Computed values

Crystal	Space group	Case	Functional	Result
MgCoNiGa	F$\bar{4}$3m	-	r2SCAN + spin-orbit coupling	magnetic anisotropy constant K 0.14 MJ/m³; magnetocrystalline anisotropy (MCA) 0.043 meV per magnetic atom
Cs4PtAs2	R-3m	-	r2SCAN+rVV10 shifted to the HSE06 gap	index of refraction n for 589 nm light 1.70
scandium carbodiimide	R$\bar{3}$c	calculated at 300 K	r²SCAN	κ$_{lat}$ 8.6 W/(m K); isotope-pure lattice thermal conductivity (LTC) 8.6 W/(m K); lattice thermal conductivity κ$_L$ for 100 nm grains 5.8 W/(m K); thermal diffusivity of the lattice 4.4 mm²/s; heat-capacity-weighted anharmonic phonon linewidth as a percentage of frequency 1.4
Ag$_2$MoI$_4$O$_{14}$	C2/c	at the r2SCAN geometry	G0W0@r2SCAN, plus r2SCAN's shift by spin-orbit coupling	computed direct band gap 4.05 eV
Ba2ZnV2O8	P21/c	on the r2SCAN structure	G0W0@PBE	computed direct band gap 5.66 eV
cubic pyrochlore yttrium digermanate	-	gadolinium dopant on an yttrium site, in the growth regime where the defect forms most readily	r2SCAN with HSE06 band edges	E$_f$(q = 0, E$_F$ = E$_{VBM}$) 0.11 eV
CoIrS$_4$	P2$_1$/c	-	r²SCAN	main component V$_{zz}$ of the EFG tensor at Ir -6.48 ×10²¹ V/m²; EFG asymmetry parameter η at the Ir site 0.46
Ag$_3$MnF$_8$	C222	-	HSE06	computed band gap 0.12 eV
NiFeO3	R3	-	r²SCAN	Curie temp. 438 K; magnon stiffness constant D 555 meV Å²
C$_{10}$H$_{14}$MnN$_4$O$_8$	P$\bar{1}$	-	r2SCAN + spin-orbit coupling	magnetic anisotropy constant K 0.0085 MJ/m³; magnetocrystalline anisotropy (MCA) 0.018 meV per magnetic atom
CeIrSb	Pnma	193Ir Mössbauer spectrum	r²SCAN	Ir Mössbauer ΔE$_Q$ 1.99 mm/s; main component V$_{zz}$ of the EFG tensor at Ir 12.4 ×10²¹ V/m²
MnPdCu$_2$	P4/mmm	-	r2SCAN + spin-orbit coupling	magnetic anisotropy constant K 0.19 MJ/m³; magnetocrystalline anisotropy (MCA) 0.064 meV per magnetic atom; anisotropy field 0.47 T; magnetic hardness parameter κ 0.47; BH_max limit 212 kJ/m³
Pd$_4$PtAg	Fddd	-	r²SCAN	main component V$_{zz}$ of the EFG tensor at Pt -4.18 ×10²¹ V/m²; EFG asymmetry parameter η at the Pt site 0.07
vertical MgAl$_2$Se$_4$/HgI$_2$ heterostructure of monolayers	-	-	r2SCAN+rVV10	interface dipole Δ -0.046 eV
Cs$_2$CrH$_5$	P4/mmm	-	r²SCAN	Neel temperature 36 K; T$_{MF}$ 160 K; Weiss temperature -172 K; bandwidth of the spin-wave dispersion 26 meV; max. magnon speed 15 km/s; lowest magnon propagation speed 3.4 km/s
TiIrPdGa	I-4m2	-	r²SCAN	magnitude of C$_Q$(Ir) 159 MHz; highest Ir NQR frequency 79.3 MHz; main component V$_{zz}$ of the EFG tensor at Pd 0.18 ×10²¹ V/m²; magnitude of C$_Q$(Pd) 2.82 MHz; highest Pd NQR frequency 0.847 MHz